Computed values

At the r2SCAN+rVV10 level, the etch step (*Si)(*SiH)SiCl2 → the surface without it + SiCl2(g) (SiCl2 leaving; once the site has reacted with 1 HCl) on Si(110):H (1 H per top Si) (1.25 nm² slab model) shows a Si-Si distance at the transition state (a bond that the reaction breaks, shorter of two) of 2.51 Å and a Si-Si distance at the transition state (a bond that the reaction breaks, longer of two) of 3.75 Å.